DFT results

HSE06 predicts that the VO2(110) surface in Pca21, No. 29 (top layer O, then V, from the bulk band edges) has an electron affinity of 4.60 eV. HSE06 predicts that the Ba2SmNbO6(111) surface in Fm-3m, No. 225 (top layer a half layer of Sm, then Ba, from the bulk band edges) (remark: 4f levels left out) has an electron affinity of -0.72 eV. HSE06 gives the ordered GeTe0.25Se0.75(110) surface in Pmn21, No. 31 (top layer a half layer of Te, then Ge, from the bulk band edges) an electron affinity of 3.93 eV. r2SCAN+rVV10 gives the Cu2InGaTe2Se2(110) surface in C2, No. 5 (top layer Cu, then Se, from the bulk band edges) an electron affinity of 4.60 eV. HSE06 predicts that the clinopyroxene MgGeO3(001) surface in C2/c, No. 15 (top layer O, then 2 O, from the bulk band edges) has an electron affinity of 3.69 eV. r2SCAN+U gives the Rb2Mn3O4(010) surface in C2/c, No. 15 (top layer 2 Rb (out of Rb2Mn2O2), then 2 O, Mn2O2 (out of Rb2Mn2O2) and Mn, from the bulk band edges) (remark: The ionisation energy lies outside the usual range, so it may be wrong) an electron affinity of -0.05 eV. r2SCAN gives the In2TiO5(001) surface in Pnma, No. 62 (top layer O, then O and Ti, from the bulk band edges) an electron affinity of 5.06 eV. HSE06 predicts that the MgP4(010) surface in P21/c, No. 14 (top layer P, then P, from the bulk band edges) has an electron affinity of 4.26 eV. r2SCAN predicts that the (310) surface of MgCd2O3 in Cmc21 (ending in O over MgCd2O2, from the bulk band edges) has an electron affinity of 4.70 eV. HSE06 gives the Ti3Pt4Bi2Sb2(101) surface in I-42m, No. 121 (top layer a half layer of Bi, then Pt, from the bulk band edges) an electron affinity of 3.66 eV. r2SCAN+U gives the CoAs2O6(10-11) surface in P-31m, No. 162 (top layer O, then O and As, from the bulk band edges) an electron affinity of 4.88 eV. HSE06 gives the (110) surface of Y3AlO6 in Cmc21 (ending in O over Y, O and Al, from the bulk band edges) an electron affinity of 0.06 eV. HSE06 predicts that the (111) surface of TaRuAs in F-43m (ending in Ta over Ru, from the bulk band edges) has an electron affinity of 2.95 eV. HSE06 gives the alpha-B6O(01-12) surface (top layer B, then 2 B, from the bulk band edges) an electron affinity of 3.39 eV. r2SCAN predicts that the Mg2HgCdS4(001) surface in I-42m, No. 121 (top layer a half layer of HgCd, then 2 S, from the bulk band edges) has an electron affinity of 4.45 eV. r2SCAN+U gives the (10-11) surface of BaZnMnF6 in P312 (ending in F over F and Mn, from the bulk band edges) an electron affinity of 2.27 eV. r2SCAN gives the thenardite-type Cd2SiO4(001) surface (top layer 2 O, then Cd2Si, from the bulk band edges) an electron affinity of 4.91 eV. r2SCAN gives the BeZnGe2As4(110) surface in I-4, No. 82 (top layer BeGeAs2, then As, from the bulk band edges) an electron affinity of 4.26 eV. r2SCAN+rVV10 predicts that the (10-10) surface of LiClO4·3H2O in P63mc (ending in 2 O over ClOH2, from the bulk band edges) has an electron affinity of 1.86 eV. r2SCAN predicts that the LaC6N9(021) surface in Cmcm, No. 63 (top layer N, then 2 C, 2 N, N and 2 C, from the bulk band edges) has an electron affinity of 3.28 eV. r2SCAN gives the (101) surface of BeSiP2 in I-42d (ending in half a plane of P over Be, from the bulk band edges) an electron affinity of 3.81 eV. r2SCAN+U gives the K2PbNi(NO2)6(100) surface in Fm-3, No. 202 (top layer 2 O, then a half layer of K and N, from the bulk band edges) an electron affinity of 3.80 eV. As measured, ZnSe (cubic, F-43m) has an electron affinity of 4.09 eV. r2SCAN gives the (11-20) surface of wurtzite ZnSe in P63mc (ending in ZnSe over ZnSe, from the bulk band edges) an electron affinity of 3.97 eV. r2SCAN gives the Ge7Si25(001) surface in P1, No. 1 (top layer Ge2Si2, then GeSi3, Ge2Si2 and 4 Si, from the bulk band edges) an electron affinity of 4.15 eV.